[r²SCAN+rVV10] unsupported 8-cation-layer ZrO2 (112) slab cleaved from the tetragonal P42/nmc phase, indexed on a 3.6 × 3.6 × 5.2 Å cell, with 3 HF taken up on each face per 37 Å² cell (remark: not checked against measurements; it may have no barrier to the lower form; only metastable): mean bond length in cation layer 1 (counted from the surface, mean of both faces) = 2.105 Å, mean bond length in cation layer 2 (counted from the surface, mean of both faces) = 2.126 Å, mean bond length in cation layer 3 (counted from the surface, mean of both faces) = 2.135 Å, mean bond length in cation layer 4 (counted from the surface, mean of both faces) = 2.148 Å
[r²SCAN+rVV10] cubic-derived (Fm-3m) HfO2 (110) film with 7 layers of metal ions and vacuum on both sides, bare, held to its symmetry (remark: not checked against measurements; keeps its phase only while its symmetry is held): mean bond length in cation layer 1 (counted from the surface, mean of both faces) = 2.104 Å, mean bond length in cation layer 2 (counted from the surface, mean of both faces) = 2.180 Å, mean bond length in cation layer 3 (counted from the surface, mean of both faces) = 2.180 Å, mean bond length in cation layer 4 (counted from the surface, mean of both faces) = 2.186 Å
[r²SCAN+rVV10] freestanding (010)-oriented monoclinic Hf0.5Zr0.5O2 (P21/c) thin film with a thickness of 2 cation layers, Hf and Zr in alternate planes, bare (remark: not checked against measurements; it may have no barrier to the lower form; only metastable): mean bond length in cation layer 1 (counted from the face with the higher vacuum level) = 2.074 Å, mean bond length in cation layer 2 (counted from the face with the higher vacuum level) = 2.037 Å
[r²SCAN+rVV10] wurtzite ZnO (0001) slab model (space group P63mc, 3 cation layers, no substrate), 2×2 cell, with 2 × (F⁻ added on the positive face and H⁺ added on the negative face) per 36 Å² cell (remark: not checked against measurements): mean bond length in cation layer 1 (counted from the polarization's positive face) = 2.020 Å, mean bond length in cation layer 2 (counted from the polarization's positive face) = 1.975 Å, mean bond length in cation layer 3 (counted from the polarization's positive face) = 1.956 Å
[r²SCAN+rVV10] a free-standing (101) film of 4 cation layers cut from anatase (I41/amd) TiO2, in-plane lattice relaxed, with areas as cut, bare (remark: not checked against measurements): mean bond length in cation layer 1 (counted from the surface, mean of both faces) = 1.913 Å, mean bond length in cation layer 2 (counted from the surface, mean of both faces) = 1.937 Å
[r²SCAN+rVV10] free-standing rs-GaN(110) (bulk space group Fm-3m, thickness of 5 cation layers), bare (remark: not checked against measurements; it may have no barrier to the lower form; only metastable): mean bond length in cation layer 1 (counted from the surface, mean of both faces) = 2.065 Å, mean bond length in cation layer 2 (counted from the surface, mean of both faces) = 2.073 Å, mean bond length in cation layer 3 (counted from the surface, mean of both faces) = 2.125 Å
[r²SCAN+rVV10] unsupported monoclinic θ-Al2O3(001) film (C2/m, 6 cation layers), indexed on a 11.8 × 2.9 × 5.6 Å cell, at -2% biaxial strain, bare (remark: not checked against measurements): mean bond length in cation layer 1 (counted from the surface, mean of both faces) = 1.913 Å, mean bond length in cation layer 2 (counted from the surface, mean of both faces) = 1.835 Å, mean bond length in cation layer 3 (counted from the surface, mean of both faces) = 1.838 Å
[r²SCAN+rVV10] unsupported 6-cation-layer slab model of the rutile (P42/mnm) GeO2 (101) surface, at +2% biaxial strain, bare (remark: not checked against measurements): mean bond length in cation layer 1 (counted from the surface, mean of both faces) = 1.833 Å, mean bond length in cation layer 2 (counted from the surface, mean of both faces) = 1.903 Å, mean bond length in cation layer 3 (counted from the surface, mean of both faces) = 1.901 Å